hybrid DFT (HSE06) run on CoPdV6 (Pm-3) finished: DOS within ~0.2 eV of EF = 0.887 states/eV per atom
vdW-DF run on C2HfN2Ti3 (I4/mmm) finished: DOS within ~0.2 eV of EF = 0.351 states/eV per atom